Hf0.5Zr0.5O2:N in the monoclinic P21/c phase, N on 3.12% of the anion sublattice, compensating V_O on 1.56% of sites, clamped to the polar phase's (111) plane at +2% biaxial strain, in its own lowest orientation, one quasi-random Hf16Zr16O61N2 cell by r2SCAN+rVV10 (remark: not checked against measurements) => theoretical E_gap (counting any defect levels) 3.7 eV
scission of CHNH* into CH* and NH* on Al-terminated ZrAl3 (110) in the D0₂₃ (ZrAl3-type) structure by optB88-vdW//rev-vdW-DF2 (remark: not checked against measurements) => ΔrE for separately adsorbed species -1.07 eV
β-gallium sesquioxide in No. 12, strontium at the gallium position, charge +1, spin 1, on the Ga site with 6 O at a mean 2.00 Å, about Cs symmetry by HSE06 (remark: a lower, rearranged state exists) => spin population summed over all Ga atoms -0.03 electrons, spin population summed over all O atoms 2.01 electrons, spin population summed over all Sr atoms 0.02 electrons
the first transition state in the aqueous cleavage of the Si-N bond of Si(CH2SiH3)(OH)2-NHSiH3 (a cluster model of SiCN) by two HF, 3 further explicit waters, etchant at 1 mol/L, its parts already together, associative path; at this point: Si-F forms by ωB97M-V/SMD//B3LYP-D4 => Wiberg bond index of the Si–N bond to the leaving group 0.54, IAO charge on the central Si atom 1.78 e, partial charge on the leaving nitrogen from intrinsic atomic orbital analysis -0.95 e, WBI of the forming Si–F bond 0.12